Computed values

aqueous-phase Si–H bond scission by H2O with HF assistance in the Si model cluster Si(SiH3)3-H, associative attack at 1 molar etchant, with 3 more water molecules included explicitly by PBE0-D3(BJ)/SMD//B3LYP-D4 (remark: this method missed its lab check) => reactant-complex free energy at 25 °C, referenced to the free reactants 29.6 kJ mol⁻¹, relative Gibbs free energy of TS1 (Si-O bond forming and 2 H transfers, 25 °C, separated reactants set to zero) 129.4 kJ mol⁻¹, G(adduct intermediate) − G(separated reactants) at 25 °C 125.8 kJ mol⁻¹, product-complex free energy at 25 °C, referenced to the free reactants -5.4 kJ mol⁻¹
the aqueous cleavage of the Si-O bond of Si(OH)2F-OSiH3 (a cluster model of SiO2) by water (helped by H2SO4), 3 further explicit waters, etchant at 1 mol/L, its parts already together, associative path by PBE0-D3(BJ)/SMD//B3LYP-D4 (remark: this method missed its lab check) => reactant-complex free energy at 25 °C, referenced to the free reactants 16.4 kJ mol⁻¹, relative Gibbs energy of TS1 (Si-O formation, 25 °C, separated reactants taken as zero) 58.1 kJ mol⁻¹, Gibbs free energy of the first intermediate (adduct) relative to the separated reactants at 25 °C 40.9 kJ mol⁻¹, Gibbs energy ΔG of transition state 2 (transfer of hydrogen) relative to the infinitely separated reactants at 25 °C 59.7 kJ mol⁻¹, ΔG(IM2) relative to isolated reactants (adduct, T = 25 °C) 57.2 kJ mol⁻¹, Gibbs energy ΔG at 25 °C of the third intermediate (an adduct) referenced to infinitely separated reactants 60.0 kJ mol⁻¹
aqueous Si–Si hydrolysis of the silicon model cluster Si(SiH3)2(OH)–SiH3, no further explicit waters, etchant at 1 mol/L, direct path with no adduct by r²SCAN-D4/SMD//B3LYP-D4 (remark: this method missed its lab check; a structure keeps a stray imaginary mode) => reactant-complex free energy at 25 °C, referenced to the free reactants 4.4 kJ mol⁻¹
Si–F bond cleavage in Si(OH)2F-F by OH⁻ in aqueous solution, associative attack at 1 molar etchant, with 3 more water molecules included explicitly by ωB97M-V/SMD//B3LYP-D4 (remark: this method missed its lab check) => reactant-complex free energy at 25 °C, referenced to the free reactants -36.0 kJ mol⁻¹, ΔG‡(TS1) vs. separated reactants (Si–O formation + H transfer, 25 °C) 18.1 kJ mol⁻¹, G(adduct intermediate) − G(separated reactants) at 25 °C -57.9 kJ mol⁻¹, G(TS2) − G(separated reactants) for the Si–F bond-breaking step at 25 °C -37.3 kJ mol⁻¹, product-complex free energy at 25 °C, referenced to the free reactants -51.6 kJ mol⁻¹
the aqueous cleavage of the Si-O bond of Si(OSiH3)(CH3)2-OSiH3 (a cluster model of a low-k organosilicate) by HF2⁻, 3 further explicit waters, etchant at 1 mol/L, associative path by LC-ωPBE-D3(BJ)/SMD//B3LYP-D4 (remark: this method missed its lab check) => reactant-complex free energy at 25 °C, referenced to the free reactants 34.6 kJ mol⁻¹, relative Gibbs energy of TS1 (Si-F formation, 25 °C, separated reactants taken as zero) 88.0 kJ mol⁻¹, G(adduct intermediate) − G(separated reactants) at 25 °C 64.6 kJ mol⁻¹, ΔG_TS2 (Si-O breaking + H transfer, T = 25 °C, relative to the free reactants) 77.4 kJ mol⁻¹, product-complex free energy at 25 °C, referenced to the free reactants 36.3 kJ mol⁻¹
Si-Si bond cleavage in Si(SiH3)F2-SiH3 (a cluster model of silicon) by HF in aqueous solution, 1 further explicit water, etchant at 1 mol/L, direct path with no adduct by PBE0-D3(BJ)/SMD//B3LYP-D4 (remark: this method missed its lab check) => reactant-complex free energy at 25 °C, referenced to the free reactants 25.5 kJ mol⁻¹, free-energy barrier from the separated reactants for Si–F bond formation and Si–Si bond cleavage with 2 hydrogen transfers at 25 °C 117.9 kJ mol⁻¹, product-complex free energy at 25 °C, referenced to the free reactants -77.7 kJ mol⁻¹
H3PO4 attack on Ge(GeH3)3–OH (molecular model of germanium) in water with cleavage of the Ge–O bond, associative attack at 1 molar etchant, with 3 more water molecules included explicitly by LC-ωPBE-D3(BJ)/SMD//B3LYP-D4 (remark: this method missed its lab check) => reactant-complex free energy at 25 °C, referenced to the free reactants 12.0 kJ mol⁻¹, G(adduct intermediate) − G(separated reactants) at 25 °C 23.1 kJ mol⁻¹, G(TS2) − G(separated reactants) for the Ge–O bond-breaking step at 25 °C 27.0 kJ mol⁻¹, product-complex free energy at 25 °C, referenced to the free reactants -7.8 kJ mol⁻¹
the aqueous cleavage of the Si-C bond of Si(OH)3-CH(SiH3)2 (a cluster model of SiC or SiCO) by HF2⁻, 3 further explicit waters, etchant at 1 mol/L, associative path by LC-ωPBE-D3(BJ)/SMD//B3LYP-D4 (remark: this method missed its lab check) => reactant-complex free energy at 25 °C, referenced to the free reactants 14.9 kJ mol⁻¹, relative Gibbs energy of TS1 (Si-F formation, 25 °C, separated reactants taken as zero) 60.6 kJ mol⁻¹, G(adduct intermediate) − G(separated reactants) at 25 °C 44.2 kJ mol⁻¹, G_rel(TS2) at 25 °C (Si–C bond rupture and H transfer, separated reactants = 0) 136.8 kJ mol⁻¹, product-complex free energy at 25 °C, referenced to the free reactants -67.0 kJ mol⁻¹
Si–N bond cleavage by HF2⁻ at Si(OH)2-NH in the Si(OH)2NH(SiH2NH)2 ring (silicon nitride cluster model) in aqueous solution, associative attack at 1 molar etchant, with 3 more water molecules included explicitly by ωB97M-V/SMD//B3LYP-D4 (remark: this method missed its lab check) => reactant-complex free energy at 25 °C, referenced to the free reactants 14.3 kJ mol⁻¹, relative Gibbs energy of TS1 (Si-F formation, 25 °C, separated reactants taken as zero) 57.5 kJ mol⁻¹, G(adduct intermediate) − G(separated reactants) at 25 °C 3.0 kJ mol⁻¹, G(TS2) − G(separated reactants) for the Si–N bond-breaking step at 25 °C 4.4 kJ mol⁻¹, product-complex free energy at 25 °C, referenced to the free reactants -39.3 kJ mol⁻¹
oxidative attack by aqueous H2O2 on the Ge–H bond of the Ge model cluster Ge(GeH3)(OH)2-H, 3 extra explicit waters, c(etchant) = 1 mol/L, oxidation in one step by PBE0-D3(BJ)/SMD//B3LYP-D4 (remark: this method missed its lab check) => reactant-complex free energy at 25 °C, referenced to the free reactants 13.3 kJ mol⁻¹, ΔG(separated reactants → TS) at 25 °C with Ge–O/H–O forming, Ge–H/O–O breaking and 4 H transferring 126.1 kJ mol⁻¹, product-complex free energy at 25 °C, referenced to the free reactants -361.7 kJ mol⁻¹
H3O⁺-mediated Ga–As bond hydrolysis in Ga(OH)2(H2O)–AsH2 (GaAs cluster model) in aqueous solution, 1 M etchant, +6 explicit H2O, hydrolytic cleavage by LC-ωPBE-D3(BJ)/SMD//B3LYP-D4 (remark: this method missed its lab check; includes the metal's uptake of water; the metal may hold too few waters) => reactant-complex free energy at 25 °C, referenced to the free reactants -26.5 kJ mol⁻¹, Gibbs energy of the first transition state relative to the separated reactants (3 H transfers, 25 °C) 40.8 kJ/mol, Gibbs free energy of the intermediate (bond intact, no new ligand other than water on the metal) relative to the separated reactants at 25 °C -6.8 kJ mol⁻¹, product-complex free energy at 25 °C, referenced to the free reactants -19.4 kJ mol⁻¹
Si(NH2)2(OH)-NHSiH3 + H2SO4 reaction in water (Si–N bond breaking, silicon nitride cluster model), with 3 extra water molecules treated explicitly, 1 mol L⁻¹ preassembled etchant, via an associative pathway by r²SCAN-D4/SMD//B3LYP-D4 (remark: this method missed its lab check) => reactant-complex free energy at 25 °C, referenced to the free reactants -35.5 kJ mol⁻¹, ΔG‡(TS1) vs. separated reactants (Si–O formation + H transfer, 25 °C) -25.8 kJ mol⁻¹, Gibbs free energy of the first intermediate (adduct) relative to the separated reactants at 25 °C -78.6 kJ mol⁻¹, Gibbs free energy change ΔG on going from the separated reactants to the second TS (Si–O bond formation) at 25 °C -50.4 kJ mol⁻¹, ΔG(IM2) relative to isolated reactants (adduct, T = 25 °C) -67.1 kJ mol⁻¹, ΔG(TS3, Si–O cleavage + H transfer) vs. separated reactants at 25 °C -60.5 kJ mol⁻¹
aqueous Ge-Sn scission with HF as the etching species (Ge(OH)3-SnH3 cluster for GeSn), associative attack at 1 molar etchant, with 3 more water molecules included explicitly by PBE0-D3(BJ)/SMD//B3LYP-D4 (remark: this method missed its lab check) => reactant-complex free energy at 25 °C, referenced to the free reactants 17.1 kJ mol⁻¹, relative Gibbs energy of TS1 (Ge-F formation, 25 °C, separated reactants taken as zero) 58.0 kJ mol⁻¹, Gibbs free energy of the first intermediate (adduct) relative to the separated reactants at 25 °C 48.8 kJ mol⁻¹, ΔG of the second intermediate vs. separated reactants (bond broken, new group bound to the center, 25 °C) 116.3 kJ mol⁻¹, ΔG‡ for H transfer via TS3 measured from the separated reactants at 25 °C 127.4 kJ mol⁻¹, product-complex free energy at 25 °C, referenced to the free reactants 42.2 kJ mol⁻¹
aqueous cleavage of the Si-H bond of Si(OSiH3)3-H (a cluster model of silicon's native oxide) by acid hydrolysis with H3O⁺, associative attack at 1 molar etchant, with 3 more water molecules included explicitly by LC-ωPBE-D3(BJ)/SMD//B3LYP-D4 (remark: this method missed its lab check; probably too high, as the hydronium must stay beside the bond) => reactant-complex free energy at 25 °C, referenced to the free reactants 40.9 kJ mol⁻¹, relative Gibbs energy of TS1 (Si-O formation, 25 °C, separated reactants taken as zero) 100.0 kJ mol⁻¹, G(adduct intermediate) − G(separated reactants) at 25 °C 96.1 kJ mol⁻¹, Gibbs free energy of TS2 (Si–H cleavage and 2 H transfers) relative to the separated reactants at 25 °C 140.8 kJ mol⁻¹, product-complex free energy at 25 °C, referenced to the free reactants -36.1 kJ mol⁻¹
the aqueous cleavage of the B-O bond of B(OH)2-OSi(OH)3 (a cluster model of borosilicate glass) by water (helped by NH4⁺), 3 further explicit waters, etchant at 1 mol/L, associative path by LC-ωPBE-D3(BJ)/SMD//B3LYP-D4 (remark: this method missed its lab check) => reactant-complex free energy at 25 °C, referenced to the free reactants 21.2 kJ mol⁻¹, relative Gibbs energy of TS1 (B-O formation, 25 °C, separated reactants taken as zero) 50.4 kJ mol⁻¹, Gibbs free energy of the first intermediate (adduct) relative to the separated reactants at 25 °C 39.9 kJ mol⁻¹, ΔG(IM2) relative to isolated reactants (adduct, T = 25 °C) 52.1 kJ mol⁻¹, ΔG(TS3, B–O cleavage + H transfer) vs. separated reactants at 25 °C 61.0 kJ mol⁻¹, product-complex free energy at 25 °C, referenced to the free reactants 23.3 kJ mol⁻¹
aqueous reaction of the OH⁻ ion with ZrF3-NHZr(OH)3 (a model cluster for the oxidised surface of zirconium nitride) that breaks the Zr–N bond, 1 M etchant, +3 explicit H2O, hydrolytic cleavage by r²SCAN-D4/SMD//B3LYP-D4 (remark: this method missed its lab check; includes the metal's uptake of water; the metal may hold too few waters; forms with a further bridge, which can be much lower, were left out) => reactant-complex free energy at 25 °C, referenced to the free reactants -184.2 kJ mol⁻¹, ΔGTS relative to the free reactants for Zr–N bond scission at 25 °C -143.4 kJ mol⁻¹, product-complex free energy at 25 °C, referenced to the free reactants -243.7 kJ mol⁻¹